{"compound": "Ga-Zn-O in the amorphous phase (Ga:Zn at. ratio 5:1)", "system": "Ga atom (bonded to 4 O; 3.90 Å from the defect) at an O vacancy (charge 0; the missing O was bonded to 3 Ga; nearest metals Ga at 1.3 Å, Ga at 1.4 Å, Ga at 3.0 Å, Ga at 3.2 Å and Ga at 3.5 Å)", "method": "HSE06 on r2SCAN geometries", "remark": "such values missed their lab check; a learned potential made the glass; includes a lasting rearrangement of the glass", "⁷¹Ga quadrupolar coupling constant C_Q [MHz]": -12.1}
{"compound": "Ga-Zn-O in the amorphous phase (Ga:Zn at. ratio 1:1)", "system": "Ga atom (bonded to 5 O; 2.49 Å from the defect) at interstitial H (charge -1; as a hydroxyl; nearest metals Zn at 2.4 Å, Ga at 2.5 Å, Ga at 2.6 Å, Zn at 2.7 Å and Ga at 3.0 Å)", "method": "HSE06 on r2SCAN geometries", "remark": "such values missed their lab check; a learned potential made the glass; metals trap two of the electrons; includes a lasting rearrangement of the glass; the sign means little, as η is near 1", "⁷¹Ga quadrupolar coupling constant C_Q [MHz]": 15.1}
{"compound": "Ga-Zn-O in the amorphous phase (Ga:Zn at. ratio 1:2)", "system": "Ga atom (bonded to 4 O; 3.00 Å from the defect) at an O vacancy (charge 0; the missing O was bonded to 1 Ga and 3 Zn; nearest metals Zn at 1.7 Å, Zn at 1.8 Å, Zn at 1.9 Å, Ga at 3.0 Å and Zn at 3.2 Å)", "method": "r²SCAN", "remark": "such values missed their lab check; a learned potential made the glass; includes a lasting rearrangement of the glass", "⁷¹Ga quadrupolar coupling constant C_Q [MHz]": 18.4, "ηQ": 0.65}
{"compound": "a-Ga2O3", "system": "Ga atom (bonded to 4 O; 3.37 Å from the defect) at interstitial H (charge +1; as a hydroxyl; nearest metals Ga at 2.4 Å, Ga at 2.4 Å, Ga at 2.6 Å, Ga at 2.7 Å and Ga at 3.4 Å)", "method": "r²SCAN", "remark": "such values missed their lab check; a learned potential made the glass", "⁷¹Ga quadrupolar coupling constant C_Q [MHz]": 20.7, "ηQ": 0.29}
{"compound": "amorphous In-Ga oxide (In:Ga = 1:2)", "system": "Ga atom (bonded to 5 O at 1.91 to 2.00 Å), defect-free, quenched sample 3", "method": "HSE06 on r2SCAN geometries", "remark": "such values missed their lab check; a learned potential made the glass", "⁷¹Ga quadrupolar coupling constant C_Q [MHz]": -13.4}
{"compound": "Ga-Zn-O in the amorphous phase (Ga:Zn at. ratio 2:1)", "system": "Ga atom (bonded to 5 O at 1.85 to 2.03 Å), defect-free quenched configuration #3", "method": "r²SCAN", "remark": "such values missed their lab check; a learned potential made the glass", "⁷¹Ga quadrupolar coupling constant C_Q [MHz]": -15.4, "ηQ": 0.41}
{"compound": "In-Ga-O in the amorphous phase (In:Ga at. ratio 1:5)", "system": "Ga atom (bonded to 5 O; 3.67 Å from the defect) at interstitial H (charge -1; as a hydroxyl; nearest metals Ga at 2.4 Å, Ga at 2.6 Å, Ga at 2.7 Å, Ga at 2.7 Å and Ga at 2.8 Å)", "method": "LAK on r2SCAN geometries", "remark": "such values missed their lab check; a learned potential made the glass; metals trap two of the electrons, and in HSE06 such forms are almost never as stable as charge +1", "⁷¹Ga quadrupolar coupling constant C_Q [MHz]": 11.3}
{"compound": "amorphous oxide with a metal composition of In:Ga:Zn = 1:4:1", "system": "Ga atom (bonded to 6 O at 1.89 to 2.08 Å), defect-free quenched configuration #7", "method": "HSE06 on r2SCAN geometries", "remark": "such values missed their lab check; a learned potential made the glass; the sign means little, as η is near 1", "⁷¹Ga quadrupolar coupling constant C_Q [MHz]": -11.3}
{"compound": "amorphous oxide with a metal composition of In:Ga:Zn = 4:1:1", "system": "Ga atom (bonded to 4 O at 1.82 to 1.89 Å) (the higher in coupling of 2 such), defect-free quenched configuration #7", "method": "HSE06 on r2SCAN geometries", "remark": "such values missed their lab check; a learned potential made the glass", "⁷¹Ga quadrupolar coupling constant C_Q [MHz]": 13.5}
{"compound": "amorphous oxide with a metal composition of In:Ga:Zn = 1:2:1", "system": "Ga atom (bonded to 4 O; 2.22 Å from the defect) at interstitial H (charge -1; as a hydroxyl; nearest metals Ga at 2.2 Å, Zn at 2.4 Å, Zn at 2.5 Å, Ga at 2.5 Å and Zn at 2.6 Å)", "method": "HSE06 on r2SCAN geometries", "remark": "such values missed their lab check; a learned potential made the glass; metals trap two of the electrons, and in HSE06 such forms are almost never as stable as charge +1; includes a lasting rearrangement of the glass", "⁷¹Ga quadrupolar coupling constant C_Q [MHz]": 9.6}
{"compound": "amorphous In-Ga oxide (In:Ga = 1:1)", "system": "Ga atom (bonded to 5 O; 3.89 Å from the defect) at interstitial H (charge +1; as a hydroxyl; nearest metals Ga at 2.4 Å, Ga at 2.5 Å, In at 2.6 Å, In at 2.6 Å and In at 2.7 Å)", "method": "LAK on r2SCAN geometries", "remark": "such values missed their lab check; a learned potential made the glass", "⁷¹Ga quadrupolar coupling constant C_Q [MHz]": -13.8}
{"compound": "amorphous oxide with a metal composition of In:Ga:Zn = 2:1:1", "system": "Ga atom (bonded to 4 O; 3.70 Å from the defect) at an O vacancy with one H 2.6 Å away (charge -1; as H on metal; the missing O was bonded to 3 In; the metals nearest to the vacant site are In at 1.7 Å, In at 1.8 Å, In at 2.3 Å, In at 3.1 Å and Ga at 3.4 Å)", "method": "r²SCAN", "remark": "such values missed their lab check; a learned potential made the glass; it may ionize in a larger cell; metals trap two of the electrons, and in HSE06 such forms are almost never as stable as charge +1", "⁷¹Ga quadrupolar coupling constant C_Q [MHz]": 21.7, "ηQ": 0.56}
{"compound": "In-Ga-O in the amorphous phase (In:Ga at. ratio 2:1)", "system": "Ga atom (bonded to 5 O; 3.33 Å from the defect) at an O vacancy holding one H (charge +1; as H on metal; the missing O was bonded to 1 In and 2 Ga; nearest metals In at 1.6 Å, Ga at 1.9 Å, Ga at 3.2 Å, In at 3.2 Å and Ga at 3.3 Å)", "method": "HSE06 on r2SCAN geometries", "remark": "such values missed their lab check; a learned potential made the glass; includes a lasting rearrangement of the glass", "⁷¹Ga quadrupolar coupling constant C_Q [MHz]": -18.2}
{"compound": "amorphous oxide with a metal composition of In:Ga:Zn = 2:3:1", "system": "Ga atom (bonded to 4 O at 1.80 to 1.98 Å), defect-free quenched configuration #6", "method": "HSE06 on r2SCAN geometries", "remark": "such values missed their lab check; a learned potential made the glass", "⁷¹Ga quadrupolar coupling constant C_Q [MHz]": 25.7}
{"compound": "amorphous oxide with a metal composition of In:Ga:Zn = 1:1:2", "system": "Ga atom (bonded to 4 O; 3.89 Å from the defect) (the higher in coupling of 2 such) at an O vacancy holding one H (charge +1; as H on metal; the missing O was bonded to 1 In and 2 Zn; nearest metals Zn at 1.9 Å, Zn at 1.9 Å, In at 2.8 Å, Ga at 3.2 Å and Ga at 3.4 Å)", "method": "HSE06 on r2SCAN geometries", "remark": "such values missed their lab check; a learned potential made the glass", "⁷¹Ga quadrupolar coupling constant C_Q [MHz]": 29.9}
{"compound": "amorphous In-Ga-Zn oxide (In:Ga:Zn = 2:1:2)", "system": "Ga atom (neighbours O at 1.85, 1.85 and 1.86 Å; H at 1.61 Å; nearest metal In at 3.03 Å; 1.61 Å from the defect) at an O vacancy holding one H (charge +1; as H on metal; the missing O was bonded to 2 Ga and 1 Zn; nearest metals Ga at 1.7 Å, Zn at 2.1 Å, Ga at 2.8 Å, Zn at 2.9 Å and In at 3.4 Å)", "method": "LAK on r2SCAN geometries", "remark": "such values missed their lab check; a learned potential made the glass; includes a lasting rearrangement of the glass", "⁷¹Ga quadrupolar coupling constant C_Q [MHz]": -7.3, "ηQ": 0.65}